{"compound": "pristine (001) facet of m-HfO2", "system": "surface Hf atom (bonded to 6 O, and to Cl of the adsorbate; 1.1 Å below the adsorbate-free surface's top heavy atom) beside intact adsorbed HfCl4, 0.95 nm⁻² coverage", "method": "PBEsol ΔSCF on r2SCAN+rVV10 geometries", "remark": "its lab check passed, but had no case like this; the surface is metastable, as it has a lower form; partly dissociated, with a bond stretched by over 18%; a bond of the surface opens; less sure for a transition metal in a compound", "XPS chemical shift of Hf 4f7/2 from the substrate component [eV]": 0.14}